Calculated properties

compound, case, theory, remark, smallest bonded Ru–Ru distance [angstrom], longest Ru–Ru bond length [angstrom], interatomic distance of the Ru-O bond (substrate to adsorbate) [angstrom]
bare Ru(0001), "surface Ru atom (bonded to 9 Ru, and to O of the adsorbate; 0.1 Å above the adsorbate-free surface's top heavy atom) beside the adsorbed product of the step MoOCl4 → MoOCl3* + Cl*, coverage 0.99 per nm²", r²SCAN+rVV10, the product may have lower forms, 2.60, 2.84, 2.06